crystal	system	theory	remark	result
(101) surface of α-cristobalite SiO$_2$ with a single-silanol density of 4.9 nm⁻²	surface O atom (bonded to Si, and to Zr of the adsorbate; 0.1 Å above the adsorbate-free surface's top heavy atom) beside reacted ZrCp(NMe2)3 (turned into C11H24N3Zr (with H from the slab, on O)), surface concentration Γ = 0.61 nm⁻²	HSE06 ΔSCF on r²SCAN+rVV10 geometries	its lab check passed, but had no case like this; other products may be lower	binding energy E$_b$ of the oxygen 1s level with respect to the vacuum level of the surface without adsorbates (calibrated to one measured line) 536.09 eV; O 1s core-level shift with respect to the substrate line -1.86 eV
β-Si$_3$N$_4$ (0001) with surface densities of 6.0 nm⁻² for NH$_2$ and 6.0 nm⁻² for NH	O atom (bonded to C; accepting an H bond from N, accepting an H bond from O) of intact adsorbed hexafluoroacetylacetone (enol), surface concentration Γ = 0.67 nm⁻²	PBEsol ΔSCF on r²SCAN+rVV10 geometries	its lab check passed, but had no case like this; at best metastable, as a reacted form is lower	binding energy E$_b$ of the oxygen 1s level with respect to the vacuum level of the surface without adsorbates (calibrated to one measured line) 534.61 eV